Simulation summary

According to GGA-PBEsol, Vac_Zn^0 (next to 2 Ni and 7 Zn) in NiZn6 [Cmcm] (28 atoms/cell) has a density of states within about 0.4 eV of the Fermi level of 0.316 states/eV per atom. According to rMS-RPBEl, WSe6ICl6 [P-1] has a density of states within about 0.4 eV of the Fermi level of 0.560 states/eV per atom. At the optB88-vdW level, Ba4SnP [P4/mmm] shows a density of states within about 0.4 eV of the Fermi level of 0.564 states/eV per atom. According to WC, Nb_Mo (next to 4 Mo, 2 Ta and 2 W) in ordered TaW1.5Mo1.5 [Pmm2] (1 out of 12) has a density of states within about 0.4 eV of the Fermi level of 0.485 states/eV per atom. According to DFT-LDA, Vac_Ge^0 (site 3 of 5) in Zr4AlGe7 [C2] (48 atoms/cell) has a density of states within about 0.4 eV of the Fermi level of 0.284 states/eV per atom. At the SCAN level, Hf2Zr3BN4 [C2/m] shows a density of states within about 0.4 eV of the Fermi level of 0.253 states/eV per atom. At the HSE level, a neutral N interstitial in La5Pb3S [P63/mcm] (36-atom cell) shows a density of states within about 0.4 eV of the Fermi level of 0.428 states/eV per atom. At the OFR2 level, Ta4Mo3 [P6/mmm] shows a density of states within about 0.4 eV of the Fermi level of 0.823 states/eV per atom. According to GGA-PBEsol, Sc6Pd5In [C2/m] has a density of states within about 0.4 eV of the Fermi level of 0.737 states/eV per atom. At the vdW-DF2 level, a neutral Mg vacancy in Ca3MgAg2 [P4/mmm] (24-atom cell) shows a density of states within about 0.4 eV of the Fermi level of 0.743 states/eV per atom. According to LAK, Ge2Te3 [P-31m] has a density of states within about 0.4 eV of the Fermi level of 0.327 states/eV per atom. At the r²SCAN level, a neutral La vacancy (site 1 of 3) in La5Si2Sb [Fmmm] (32-atom cell) (remark: doubtful: the cells may differ in a second way, such as a distortion that only some of them made, so their differences needn't come from the stated change) shows a density of states within about 0.4 eV of the Fermi level of 1.084 states/eV per atom. At the r²SCAN level, Pb_Mo in Mo2Cr3Fe [R-3m] (1 out of 8) (remark: doubtful: the cells may be in different spin or electronic states, so their differences needn't come from the stated change) shows a density of states within about 0.4 eV of the Fermi level of 0.935 states/eV per atom. According to GGA-PBEsol, Br_Te (site 2 of 2) in La4AsTe3 [Cmmm] (1 out of 12) has a density of states within about 0.4 eV of the Fermi level of 0.564 states/eV per atom. At the HSE level, Au_Ag in SrAgZn2In [C2] (1 out of 5) shows a density of states within about 0.4 eV of the Fermi level of 0.439 states/eV per atom. At the r2SCAN-L level, Sc2BiO [P4/nmm] shows a density of states within about 0.4 eV of the Fermi level of 0.469 states/eV per atom.